MnNb₂Ru (space group Fm3̄m, No. 225) by DFT-r2SCAN → DOS at EF 0.82 per eV per atom